Computed values

| Formula | Space group | Method | Lattice parameter a [Å] | b [Å] | Cell length c [Å] |
|---|---|---|---|---|---|
| HfTiS2Se2 | P2/m | PBE+D3(BJ) | 5.822 | 3.551 | 6.150 |